Simulation summary

According to r²SCAN+rVV10 with HSE06 band edges, PtSn (101̄0) (P6₃/mmc) on a LiCoO₂ (101̄4) (R3̄m) substrate (remark: this method failed a lab check: a barrier's change between two metals on one substrate) has a φBn of 2.08 eV and a φBp of 2.18 eV.

According to r²SCAN with HSE06 band edges, a NbSi₂ contact to GaAs (001) (remark: this method failed a lab check: a barrier's change between two contacts on one III–V crystal; this method failed a lab check: a barrier's change between two nitrides or other such compounds on Si or Ge) has a φBn of 0.526 eV and a φBp of 0.700 eV.

At the r²SCAN+rVV10 with HSE06 band edges level, Al (111) (Fm3̄m) on a Cu₂O (111) (Pn3̄m) substrate (remark: this method failed a lab check: a barrier's change between two metals on one substrate) shows a φBn of 0.918 eV and a φBp of 1.03 eV.

According to r²SCAN+rVV10 with HSE06 band edges, Im-3m Na(110) on P42/mnm NiF2(110) (remark: this method failed a lab check: a barrier's change between two metals on one substrate) has a φBn of 2.15 eV and a φBp of 3.84 eV.

At the r²SCAN with HSE06 band edges level, a Pt₂Si contact to SiGe (001) shows a φBn of 0.543 eV and a φBp of 0.492 eV.

According to r²SCAN+rVV10 with HSE06 band edges, orthorhombic perovskite-structured CaSnO₃ (001) covered by Sn (100) has a φBn of 0.743 eV.

At the r²SCAN+rVV10 with HSE06 band edges level, Ti (101̄0) (P6₃/mmc) on a Ba₄As₂O (101) (I4/mmm) substrate, coincidence cell 4 (remark: this method failed a lab check: a barrier's change between two metals on one substrate) shows a φBn of -0.275 eV and a φBp of 1.41 eV.

According to r²SCAN+rVV10 with HSE06 band edges, monolayer GeSe on ZrN(100) (remark: this method failed a lab check: a barrier's change between two contacts, against spectra) has a φBn of 0.199 eV and a φBp of 1.67 eV.

At the r²SCAN+rVV10 with HSE06 band edges level, ZrMo₂ (100) (Fd3̄m) on a Cu₃VS₄ (100) (P4̄3m) substrate (remark: this method failed a lab check: a barrier's change between two metals on one substrate) shows a φBn of 0.651 eV and a φBp of 1.35 eV.

At the r²SCAN+rVV10 with HSE06 band edges level, Im-3m Fe(110) on I-42d CuInSe2(110) (remark: this method failed a lab check: a barrier's change between two metals on one substrate) shows a φBn of -0.292 eV and a φBp of 1.03 eV.

According to r²SCAN+rVV10 with HSE06 band edges, Pt (100) (Fm3̄m) on an AgCuS (010) (Cmcm) substrate (remark: this method failed a lab check: a barrier's change between two metals on one substrate) has a φBn of 0.720 eV and a φBp of 0.409 eV.

At the r²SCAN with HSE06 band edges level, a Sm contact to InAs (001) (remark: this method failed a lab check: a barrier's change between two contacts on one III–V crystal; this method failed a lab check: a barrier's change between two nitrides or other such compounds on Si or Ge; 4f levels left out) shows a φBn of -0.614 eV and a φBp of 0.863 eV.

At the r²SCAN+rVV10 with HSE06 band edges level, I4/mcm Zr2Ni(110) on R-3c Fe2O3(10-11) (remark: this method failed a lab check: a barrier's change between two metals on one substrate) shows a φBn of 1.04 eV and a φBp of 2.41 eV.

At the r²SCAN+rVV10 with HSE06 band edges level, Pt₃Ge₂ (001) (Pnma) on a FeP₂ (010) (Pnnm) substrate (remark: this method failed a lab check: a barrier's change between two metals on one substrate) shows a φBn of 0.334 eV and a φBp of 1.28 eV.

According to r²SCAN+rVV10 with HSE06 band edges, Lu (101̄0) (P6₃/mmc) on a GeAsSe (001) (Pnna) substrate (remark: this method failed a lab check: a barrier's change between two metals on one substrate) has a φBn of 1.31 eV and a φBp of 0.967 eV.

At the r²SCAN with HSE06 band edges level, a Ti₅Si₃ contact to Si (110), with Sn segregated at the interface (remark: this method failed a lab check: a barrier's change on adding atoms) shows a φBn of 0.217 eV and a φBp of 0.902 eV.

At the r²SCAN+rVV10 with HSE06 band edges level, CoSi (100) (P2₁3) on a ZnGa₂O₄ (100) (Fd3̄m) substrate (remark: this method failed a lab check: a barrier's change between two metals on one substrate) shows a φBn of 1.13 eV and a φBp of 3.29 eV.

At the r²SCAN with HSE06 band edges level, a Co₂Si contact to SiGe (001) shows a φBn of 0.631 eV and a φBp of 0.403 eV.

According to r²SCAN+rVV10 with HSE06 band edges, RhSi (100) (P2₁3) on a GaN (101̄0) (P6₃mc) substrate (remark: this method failed a lab check: a barrier's change between two metals on one substrate) has a φBn of 1.00 eV and a φBp of 2.20 eV.

According to r²SCAN+rVV10 with HSE06 band edges, monolayer MoS2 on Td-WTe2 (remark: this method failed a lab check: a barrier's change between two contacts, against spectra) has a φBn of 0.464 eV and a φBp of 1.61 eV.

At the r²SCAN+rVV10 with HSE06 band edges level, lithium niobate-structured LiNbO₃ (112̄0) covered by CuPd (110) shows a φBn of 1.07 eV.

According to r²SCAN with HSE06 band edges, a La contact to AlAs (001) (remark: this method failed a lab check: a barrier's change between two contacts on one III–V crystal; this method failed a lab check: a barrier's change between two nitrides or other such compounds on Si or Ge) has a φBn of 0.246 eV and a φBp of 1.75 eV.

According to r²SCAN with HSE06 band edges, Tb on AlSb(110) (remark: this method failed a lab check: a barrier's change between two contacts on one III–V crystal; this method failed a lab check: a barrier's change between two nitrides or other such compounds on Si or Ge; 4f levels left out) has a φBn of 0.693 eV and a φBp of 0.878 eV.

At the r²SCAN+rVV10 with HSE06 band edges level, delafossite-structured CuAlO₂ (011̄2) covered by Ru (0001) shows a φBn of 1.73 eV.